First-principles data

Q: What does transition-state theory on optB88-vdW//r2SCAN+rVV10 give for the reaction O-[C4H12NSi]* + Mo(NtBu)2(NMe2)2 → O-Mo(NtBu)2(NMe2)* + [C4H12NSi]NMe2 (Mo(NtBu)2(NMe2)2 = bis(tert-butylimido)bis(dimethylamido)molybdenum) at a full inhibitor layer of bis(dimethylamino)dimethylsilane (bound by SiMe2(NMe2)2 + H* → SiC4H12N* + C2H7N; 2.1 per nm²), less one molecule per cell, on amorphous SiO2 with 4.1 OH/nm² (1.45 nm² cell, gas at 10 Pa) (remark: not checked against measurements; one patch of a glass that a learned potential made; the reference layer relaxed to a lower form; the slab has a lower form; with estimated vibrations)?
A: The lg(r_net / s⁻¹) per site, competing pathways excluded, T = 150 °C is -13.7, the lg(r_net / s⁻¹) per site, competing pathways excluded, T = 250 °C is -12.6 and the lg(r_net / s⁻¹) per site, competing pathways excluded, T = 350 °C is -11.9.

Q: What does r2SCAN give for P bound to the Ru vacancy in cubic RuAl (Pm-3m) (P next to 7 Ru and 4 Al, one Al atom moved from its own site to a site of Ru)?
A: The lowest of the three local vibrational mode energies of P (host atoms fixed) is 32 meV, the second-lowest of the three local vibrational mode energies of P (host atoms fixed) is 32 meV and the highest P vibrational frequency ħω in the rigid-lattice approximation is 38 meV.

Task: estimate the HSE06 result for a H_i-H_i pair in monoclinic HfO2 (in its lowest form at each charge) (remark: the pair may not be bound; it may have changed its form; not checked against measurements).
Answer: Fermi level above E_V at which the stable charge state changes between +2 and 0, with +2% biaxial strain in the (001) plane 3.470 eV

Q: What does r2SCAN+rVV10 give for the band of the N-H stretch of weakly hydrogen-bonded NH bonded to three Al (6 modes per cell) on AlN(10-10), with one NH2 on each top Al and one H on each top N (0.9 nm² cell)?
A: The harmonic frequency ω of the band's lowest-frequency mode is 3291 cm-1 and the ω_harm (highest mode of the band) is 3297 cm-1.

Q: What does r2SCAN give for an O atom (bonded to 2 In, 1 Ga and 1 Zn; 2.91 Å from the defect) at interstitial H (charge -1; as H on metal; nearest metals Zn at 1.7 Å, Zn at 1.8 Å, In at 2.1 Å, In at 3.1 Å and In at 3.3 Å) in amorphous In-Ga-Zn oxide (In:Ga:Zn = 2:1:1) (remark: not checked against measurements; a learned potential made the glass; usually not the lowest form at this charge; without the cell's charged background, about 0.2 eV higher per unit of positive charge; with the core hole its sign may differ)?
A: The O 1s binding energy shift without final-state effects, relative to the O average in the defect-free film is 0.07 eV and the O 1s BE shift (initial state only, same atom, defective minus pristine) is -0.05 eV.

Q: What does PBE0-D3(BJ)/SMD//B3LYP-D4 with 12 explicit outer waters give for the aqueous equilibrium [CrO2(O2)(H2O)] + H2O2 ⇌ [CrO(O2)2(H2O)] + H2O (ligand, in any protonation state: peroxide) (remark: not checked against measurements, and ωB97M-V/SMD's mean absolute error on binding constants is 1.8 log units)?
A: The logarithm of the equilibrium constant (log_10 K) at 25 °C is 2.3.

Q: What does dielectric-dependent range-separated hybrid r2SCAN give for an adatom of S on free-standing monolayer MoS2 (2H) under 2% biaxial compression (remark: such values missed their lab check)?
A: The acceptor ionization energy (0/−) is 2.81 eV, the charge-state transition level (0/−) under the CBM is 0.20 eV and the vacuum-aligned ε(0/-1) is -3.76 eV.

Q: What does r2SCAN+rVV10 give for Be-Ge co-doped wurtzite AlN with 25% Be and 25% Ge on the cation sites (stress-free, one quasi-random Al24Be12Ge12N48 cell)?
A: The mean Born effective charge of N, ⊥ c is -2.49 e and the mean c-axis Born effective charge of N is -2.64 e.

Q: What does PBEsol on HSE06 geometries give for a H_i-Ag_Si pair in diamond cubic Si (Fd-3m) (charge -1, spin 1/2, about Cs symmetry, nucleus: Ag with 1 H at 1.76 Å and 4 Si at 2.36 to 2.79 Å, part of the defect, 2.45 Å from the atom with the most spin) (remark: transition-metal guests' couplings missed their lab check; not fully relaxed; the orbital term is left out, and may be large)?
A: The a_iso(¹⁰⁷Ag) is 5.41 MHz and the (A_∥ − A_iso)/2 for ¹⁰⁷Ag is -13.7 MHz.

Q: What does ωB97M-V//ωB97X-D3(BJ) give for the gas-phase ion-pair formation e⁻ + CH3Br → CH2Br⁺ + H⁻ + e⁻ (remark: not checked against measurements)?
A: The reaction threshold energy from thermochemistry at 0 K is 12.06 eV.

Q: What does DD-PBE0 on HSE06 geometries give for C on Al's site next to N on O's site in alpha-Al2O3 (R-3c) (charge +1, spin 1/2, about C1 symmetry, nucleus: O with 4 Al at 1.83 to 1.97 Å, 2.66 Å from the atom with the most spin) (remark: this charge is never the stable one)?
A: The Fermi contact hyperfine coupling a_iso of ¹⁷O is -7.21 MHz, the ¹⁷O axial hyperfine parameter b with A∥ = a + 2b is -5.03 MHz, the ¹⁷O C_Q is 2.33 MHz and the local spin population from Voronoi analysis is 0.027 electrons.

Task: estimate the RPBE result for regular network Al-O bond near the interface of a-InGaZn4O7 with an a-Al2O3 overlayer (1.3 Å into the amorphous Al2O3 from interface 2, total charge 0, reaction: Al-O + H2 → Al-H + H-O) (remark: one path at one site in one model; not checked against measurements).
Answer: E_IS relative to neutral site + H2(g) 1.04 eV and formation energy of the final state from the neutral site and gas-phase H2 3.09 eV

Task: estimate the r2SCAN result for an O atom (bonded to 3 In; 2.68 Å from the defect) at interstitial H (charge -1; as H on metal; nearest metals Ga at 1.6 Å, In at 2.2 Å, Zn at 3.2 Å, Zn at 3.3 Å and Zn at 3.3 Å) in amorphous mixed oxide of indium, gallium and zinc in the atomic proportions 3:1:2 (remark: not checked against measurements; a learned potential made the glass; usually not the lowest form at this charge; without the cell's charged background, about 0.2 eV higher per unit of positive charge; with the core hole its sign may differ).
Answer: O 1s binding energy shift without final-state effects, relative to the O average in the defect-free film -0.65 eV and O 1s BE shift (initial state only, same atom, defective minus pristine) 0.06 eV

Q: What does ωB97M-V/SMD//B3LYP-D4 give for the fourth transition state in the aqueous cleavage of the Si-O bond of SiF3-OSiH3 (a cluster model of SiO2) by F⁻ with NH4⁺ (3 further explicit waters, etchant at 1 mol/L, its parts already together, associative path; at this point: Si-O breaks)?
A: The Wiberg bond index (WBI) for the Si-O bond to the departing group is 0.08, the central Si atomic charge (IAO) is 2.03 e and the leaving O atom charge (IAO) is -0.90 e.

Q: What does rev-vdW-DF2 give for Si2 on Ru(0001) (remark: this method missed its lab check; an adsorbate's atoms are at most weakly bonded to each other)?
A: The formation energy with SiH4(g) and H2(g) as reference states is -2.35 eV.

Q: What does rev-vdW-DF2 give for AlHCl* dissociation to AlH* + Cl* at the (110) surface of tungsten?
A: The Al–Cl distance in the transition state, breaking bond is 2.85 Å, the magnitude of the imaginary vibrational wavenumber at the saddle point, slab kept rigid is 77 cm-1, the net atomic Bader charges summed over the adsorbate in the transition state is -0.33 e and the ΔE_ZPE‡ for the forward reaction is -0.03 eV.

Task: estimate the r2SCAN+rVV10 result for monoclinic (P21/c) Hf0.5Zr0.5O2 with Ba on 3.12% of the cation sites and compensating vacancies on 1.56% of the O sites (clamped to the polar phase's (001) plane at -3% biaxial strain, in its own lowest orientation, one quasi-random Zr16Hf15BaO63 cell).
Answer: effective coordination number (ECN) of O 3.3 and mean bond length of oxygen atoms 2.106 Å

Q: What does RPBE + Boltzmann transport with electron-phonon scattering give for Heusler LuNi2Sn (remark: the same calculation in r2SCAN missed its lab check on Hall coefficients for a constant mean free path)?
A: The weak-field ordinary Hall coefficient at 295 K is 4.96 ×10⁻¹⁰ m³/C and the Hall mobility limited by electron-phonon scattering at T = 295 K is 11 cm² V⁻¹ s⁻¹.

Task: estimate the r2SCAN-D4//ωB97X-D3(BJ) result for the gas-phase ion-pair dissociation e⁻ + SO3 → SO2⁺ + O⁻ + e⁻ (remark: not checked against measurements).
Answer: reaction threshold energy from thermochemistry at 0 K 14.25 eV

Task: estimate the detailed balance with unit sticking on r2SCAN+rVV10//rev-vdW-DF2 result for cyclo[CH2CH2CH2CHCH]* on Si-terminated HfSi(210) (b < c < a setting) (remark: the same calculation in rev-vdW-DF2 missed its lab check on binding energies).
Answer: log10 of the rate constant for desorption in s⁻¹ at 200 °C 6.6, log10 of the rate constant for desorption in s⁻¹ at 300 °C 8.3 and log10 of the rate constant for desorption in s⁻¹ at 400 °C 9.5

Q: What does ωB97M-V//ωB97X-D3(BJ) give for the gas-phase dissociation GeCl3(OSiMe3)⁻ → GeCl3⁻ + OSiMe3 (remark: not checked against measurements)?
A: The ΔE_diss(0 K) is 2.19 eV.

Task: estimate the r2SCAN+rVV10 result for one rhenium atom on an unsupported hexagonal BN monolayer with a 21.8° tilt boundary of five- and seven-membered rings, with B-B bonds (where it lands from above).
Answer: QTAIM charge of Re -0.08 e, μ_Re (Hirshfeld) 2.94 μB, N↑ − N↓ 3 μB and shortest rhenium–boron distance 2.04 Å

Task: estimate the r2SCAN result for an O atom (bonded to 1 In, 1 Ga and 1 Zn; 2.97 Å from the defect) at an O vacancy holding two H (charge 0; as two H on metals; the missing O was bonded to 2 In and 2 Zn; nearest metals Zn at 2.1 Å, In at 2.2 Å, Zn at 2.6 Å, In at 3.2 Å and Ga at 3.4 Å) in amorphous InGaZnO4 with a low mass density of 5.24 g cm⁻³ (remark: such values missed their lab check; a learned potential made the glass; includes a lasting rearrangement of the glass).
Answer: nuclear quadrupole coupling constant C_Q of ¹⁷O 5.74 MHz and electric field gradient asymmetry parameter 0.12

Q: What does RPBE//rev-vdW-DF2 give for Ir(CH3)F5(ads) on IrAl(110) with Al/Ir termination (remark: the same calculation in rev-vdW-DF2 missed its lab check)?
A: The ΔE_f [Ir(s), CH4(g), HF(g), H2(g) reference] is 3.10 eV.